r²SCAN-D4//ωB97X-D3(BJ) predicts that the gas-phase ion-pair formation e⁻ + BCl(OMe) → BCl⁻ + OCH3⁺ (rearranged) + e⁻ (remark: not checked against measurements) has a thermodynamic threshold energy at 0 K of 11.56 eV.

PBE0-D3(BJ)//ωB97X-D3(BJ) predicts that the gas-phase dissociative electron attachment e⁻ + ZnMeF → ZnMe + F⁻ (remark: not checked against measurements) has a thermodynamic threshold energy at 0 K of 2.14 eV.

CCSD(T)//ωB97X-D3(BJ) predicts that the gas-phase reaction e + CrO₂(OH) → CrO(OH) + O⁺ + 2e (remark: not checked against measurements; some of this molecule's thresholds have a large triples correction; spin-contaminated) has a thermodynamic threshold energy at 0 K of 18.48 eV.

r²SCAN-D4//ωB97X-D3(BJ) gives the gas-phase dissociative electron attachment e⁻ + GaHMeCl → GaHCl⁻ + CH3 (remark: not checked against measurements) a thermodynamic threshold energy at 0 K of 1.10 eV.

PBE0-D3(BJ)//ωB97X-D3(BJ) predicts that the electron-attachment-induced fragmentation of vapor-phase BFI₂ into BI₂⁻ and neutral F (remark: not checked against measurements) has a thermodynamic threshold energy at 0 K of 5.00 eV.

ωB97M-V//ωB97X-D3(BJ) gives the gas-phase dissociative electron attachment e⁻ + Ni(EtCp)2 → Ni(EtCp) + EtCp⁻ (remark: not checked against measurements) a thermodynamic threshold energy at 0 K of 1.79 eV.

CCSD(T)//ωB97X-D3(BJ) predicts that the gas-phase dissociative ionization e⁻ + AlH(NEt2) → Al(NEt2)⁺ + H + 2 e⁻ (remark: not checked against measurements) has a thermodynamic threshold energy at 0 K of 9.46 eV.

PBE0-D3(BJ)//ωB97X-D3(BJ) predicts that the gas-phase dissociative electron attachment e⁻ + SiF3(dmae) → SiF2(dmae) + F⁻ (dmae: 2-dimethylaminoethoxo) (remark: not checked against measurements) has a thermodynamic threshold energy at 0 K of 3.34 eV.

ωB97M-V//ωB97X-D3(BJ) gives the gas-phase dissociative electron attachment e⁻ + GeCl2(NMe2) → GeCl(NMe2) + Cl⁻ (remark: not checked against measurements) a thermodynamic threshold energy at 0 K of -1.64 eV.

B2GP-PLYP-D3(BJ)//ωB97X-D3(BJ) gives the gas-phase ion-pair formation e⁻ + IrCp(OH2) → Ir(OH2)⁺ + Cp⁻ + e⁻ (remark: not checked against measurements; includes a large, rough spin-orbit shift; a ground state's spin is unsure) a thermodynamic threshold energy at 0 K of 9.09 eV.

B2GP-PLYP-D3(BJ)//ωB97X-D3(BJ) predicts that gas-phase negative ion formation via e⁻ + AgCl(N₂) → Ag(N₂) + Cl⁻ (remark: not checked against measurements; a ligand is only loosely held, with no true bond) has a thermodynamic threshold energy at 0 K of 0.13 eV.

B2GP-PLYP-D3(BJ)//ωB97X-D3(BJ) gives the gas-phase dissociative ionization e⁻ + PF2Br → PFBr + F⁺ + 2 e⁻ (remark: not checked against measurements) a thermodynamic threshold energy at 0 K of 22.52 eV.

CCSD(T)//ωB97X-D3(BJ) predicts that the gas-phase dissociative ionization e⁻ + MoO2I → MoOI + O⁺ + 2 e⁻ (remark: not checked against measurements; a large triples correction) has a thermodynamic threshold energy at 0 K of 19.85 eV.

r²SCAN-D4//ωB97X-D3(BJ) predicts that the CH₃OCF₂⁺ + F + 2e⁻ channel in electron ionization of gaseous CF₃OCH₃ (parent molecule: methyl trifluoromethyl ether) has a thermodynamic threshold energy at 0 K of 12.60 eV.

B2GP-PLYP-D3(BJ)//ωB97X-D3(BJ) predicts that the gas-phase dissociative electron attachment e⁻ + InMe2(OiPr) → InMe2 + OiPr⁻ (remark: not checked against measurements) has a thermodynamic threshold energy at 0 K of 1.74 eV.

r²SCAN-D4//ωB97X-D3(BJ) predicts that the gas-phase dissociative electron attachment e⁻ + Ge(OMe)2 → Ge(OMe)⁻ + OCH3 (remark: not checked against measurements) has a thermodynamic threshold energy at 0 K of 2.96 eV.